crystal & space group & system & method & remark & electron affinity [eV] \\
\hline
HCdOF & - & (010) slab, about 11 Å thick (on the ordered crystal's own axes), with Br for the outermost F & mTASK & - & 3.5 \\
In4Se3S & P2/m & sheet, 1 layer & DFT-LDA & doubtful & 4.8 \\
HfLi$_{2}$K$_{2}$Se$_{4}$(0 1 0) & C2/m & 4.0 Å film & DFT (r2SCAN) & - & 1.9 \\
BiAgYb(11$\bar{2}$0) & P6$_{3}$mc & 9.6 Å film & EV93 & 4f levels left out & 3.3 \\